[DFT-PBEsol] Fe3CoP4 in Pm, Pt substituting for Co, 1 in 4 (remark: doubtful: the cells may be in different spin or electronic states, so their differences needn't come from the stated change): spin polarization near the Fermi level = -4.12 %, net spin magnetic moment per cell = 0.546 μ_B, largest single-site spin moment (m_max) = 0.275 μ_B
[vdW-DF] Li2IrCl6 in R-3, sheet, 1 layer (remark: doubtful: the smearing may have much effect on the result): spin polarization near the Fermi level = -66.55 %, largest single-site spin moment (m_max) = 0.484 μ_B